- ScNi₂TaO₆ [R3]: HSE volume 10.8 Å³ per atom
- Bi₅SeS₄ [Immm]: GGA-PBEsol volume 24.9 Å³ per atom
- Ba₃SrNi₂Bi₂O₁₂ [P4̄m2]: CHGNet 0.3.0 (machine-learned potential) volume 14.5 Å³ per atom
- ScVO3 [Pnma], -0.5% uniaxial strain along [010]: GGA-PBEsol volume 9.9 Å³ per atom
- Pd₂GeSe₆ [C2/m]: rev-vdW-DF2 volume 20.5 Å³ per atom
- ScFe₅ [P6/mmm]: MACE-MPA-0 (machine-learned potential) volume 13.6 Å³ per atom
- Pb3SnTe4 [Cmmm]: GGA-PBEsol volume 32.9 Å³ per atom
- Pb₃MgS₄ [P4/mmm], ε_biax = +2% in the (001) plane: SCAN volume 25.5 Å³ per atom